rev-vdW-DF2 predicts that a Sc substitutional on Hf (Sc_Hf) in HfCoGe2 (space group P4/nmm, tetragonal) (1 out of 8) has a mean density of states in a window of roughly ±0.4 eV centred on E_F of 0.536 states/eV per atom. HSE06 gives a (010)-oriented surface of LiP (space group P21/c, monoclinic) (thickness t = 4.9 Å) an EA of 4.0 eV. PBEsol gives a (10-10)-oriented surface of ζ′-Au5Sn (thickness t = 4.4 Å) (remark: doubtful) a mean density of states in a window of roughly ±0.2 eV centred on E_F of 0.297 states/eV per atom. PBEsol gives the (001) surface of SrIrSi (space group P213) (12.9 Å film) a mean density of states in a window of roughly ±0.2 eV centred on E_F of 0.508 states/eV per atom. PBEsol predicts that a (10-11) film of PtAg (about 9 Å thick ({20-21} on the underlying hexagonal axes)) has a length of lattice vector a of 2.766 Å, a b lattice parameter of 19.51 Å, a mean nearest-neighbor separation of 2.706 Å and a geometric thickness (center to center of the outermost atoms) of 9.100 Å. LDA predicts that GeSe2 (space group Fdd2, orthorhombic) has a calculated largest energy gap near the Fermi level of 1.372 eV and a calculated energy separation between the highest filled and lowest empty states of 1.372 eV. When GeSe2 (amorphous) is measured, the optical gap is 2.25 eV. OFR2 gives HfTa2Nb2C5 (space group R-3m, rhombohedral) a mean density of states in a window of roughly ±0.4 eV centred on E_F of 0.295 states/eV per atom. r2SCAN predicts that neutral Cu on the Ti site (Cu_Ti) in TiMoCu (space group P4/nmm, tetragonal) (24-atom simulation cell) has a largest displacement magnitude among host-lattice atoms of 0.053 Å. r2SCAN predicts that a (100) film of VTaC2 (about 13 Å thick, with Cr for the outermost V) (remark: doubtful) has an electron work function of 4.1 eV. PBEsol predicts that an Ag substitutional on Pt (Ag_Pt) (next to 11 Fe and 1 Mn) in MnFe8Pt3 (space group P2/m, monoclinic) (1 out of 6) (remark: not the ground state) has a mean density of states in a window of roughly ±0.4 eV centred on E_F of 1.237 states/eV per atom, a spin polarization P close to the Fermi level of -23.59 %, a net spin magnetic moment per cell of 49.21 μ_B and a maximum atom-resolved spin moment of 3.105 μ_B. vdW-DF3-opt1 gives GeSc2Te4 (space group I-4m2) an atomic volume of 28 A^3/atom. LDA gives Ga substituting for Mo in MoO3-II (space group P21/m) (1 in 8) (remark: doubtful: it includes the strain energy of another functional's geometry) a substitution energy E_sub of 4.8 eV. MGGAC predicts that a 2D form of ordered SnS0.5Se1.5 (space group Pmn21, orthorhombic) (layer number N = 1) (remark: doubtful) has an IP of 6.8 eV. PET-OMat-S (machine-learned potential) predicts that RhNi3 (space group Pm-3m, cubic) (remark: without LO-TO splitting) has a highest optical phonon frequency at Γ of 254 cm-1. rev-vdW-DF2 gives the neutral Au vacancy (V_Au) (5-fold site) in Ca3Au4Zn7 (space group P-1, triclinic) (28-atom simulation cell) a mean density of states in a window of roughly ±0.4 eV centred on E_F of 0.420 states/eV per atom. PBEsol predicts that the neutral Ni vacancy (V_Ni) (next to 4 Ni and 8 Pt) in NiPt (space group C2/m, monoclinic) (32-atom simulation cell) (remark: doubtful: it relaxed to a cell whose proportions differ from the given one's by over 8%) has a mean density of states in a window of roughly ±0.4 eV centred on E_F of 1.512 states/eV per atom, a spin polarization P close to the Fermi level of -36.00 %, a net spin magnetic moment per cell of 13.99 μ_B and a maximum atom-resolved spin moment of 0.793 μ_B. PBEsol gives the neutral Al vacancy (V_Al) in Sr3ZrAl2O9 (space group P-3m1, trigonal) (45-atom simulation cell) a mean density of states in a window of roughly ±0.4 eV centred on E_F of 0.723 states/eV per atom. PET-OMat-S (machine-learned potential) predicts that a (001)-oriented surface of ScSe2 (space group C2/m, monoclinic) (thickness t = 5.2 Å) has a surface energy of 0.2 J m-2. LDA predicts that a P substitutional on B (P_B) in Sr2Pt6BSb (space group R-3m, rhombohedral) (1 out of 4) (remark: doubtful: it includes the strain energy of another functional's geometry) has a substitution energy E_sub of 0.5 eV. r²SCAN+rVV10 predicts that a sheet of AlIn2Se3 (space group P1) (1 layer) has an EA of 3.8 eV. r2SCAN predicts that LaCeIr2Ga6 (space group Amm2, orthorhombic) has an average distance between La and its 16 nearest neighbours of 3.342 Å. B3PW91 gives Cs3PdH5 (space group P4/mbm, tetragonal) a calculated largest energy gap near the Fermi level of 3.607 eV and a calculated energy separation between the highest filled and lowest empty states of 3.607 eV. PBEsol gives SrCaAuO2Cl (space group P2/m, monoclinic) a bulk modulus K of 58 GPa. r²SCAN+rVV10 gives a P substitutional on S (P_S) (site 4 of 4) in a sheet of Hf3TiS4Se4 (1 out of 12) (remark: doubtful) an electron work function of 6.3 eV.